First-principles data

Li3V5O8 in #12
functional: r2SCAN+U shifted to the HSE06 gap
direct absorption coefficient at 589 nm: 6.4 per μm
limiting efficiency of a 0.5-micrometre-thick solar cell based on the direct absorption spectrum: 27.8 %

Ba3Mn2TaO9 in C2/m
functional: r2SCAN+U shifted to the HSE06 gap
direct absorption coefficient at 589 nm: 27 per μm

RbAg5Cl8 in #2
functional: r2SCAN+rVV10 shifted to the HSE06 gap
direct absorption coefficient at 589 nm: 14 per μm

RbRhF6 in #148
functional: r2SCAN shifted to the HSE06 gap
direct absorption coefficient at 589 nm: 12 per μm

Cs2(C6HO4Cl2)2(C6H2O4Cl2)·6H2O in P-1
functional: r2SCAN+rVV10 shifted to the HSE06 gap
direct absorption coefficient at 589 nm: 14 per μm

GaTeS3 in P21/c
functional: r2SCAN+rVV10 shifted to the HSE06 gap
direct absorption coefficient at 589 nm: 16 per μm

Rb2NaNpS4 in #10
functional: r2SCAN+rVV10 shifted to the HSE06 gap
direct absorption coefficient at 589 nm: 17 per μm

Li4RhIrO6 in #5
functional: r2SCAN shifted to the HSE06 gap
direct absorption coefficient at 589 nm: 44 per μm

C4H4CoN2O10V4 in #11
functional: r2SCAN+rVV10 shifted to the HSE06 gap
direct absorption coefficient at 589 nm: 23 per μm

Ti5O9 in P-1
functional: r2SCAN+U shifted to the HSE06 gap
direct absorption coefficient at 589 nm: 19 per μm

BaTeSe in #9
functional: r2SCAN+rVV10 shifted to the HSE06 gap
direct absorption coefficient at 589 nm: 32 per μm

HgNbBr6 in C2/m
functional: r2SCAN+rVV10 shifted to the HSE06 gap
direct absorption coefficient at 589 nm: 17 per μm